At the r2SCAN ΔSCF level, an arsenic-site vacancy paired with gallium-site beryllium in CuAu-I ordered In0.5Ga0.5As (In and Ga in alternate (001) planes (the real alloy is mostly random), charge 0, atom: Be with 3 As at 2.21 to 2.23 Å, part of the defect) (remark: such values missed their lab check, which had only other elements; one k-point can split like atoms by about 0.3 eV) shows a Be 1s core-level binding energy shift relative to substitutional Be on the Ga site in charge state -1 of 0.54 eV.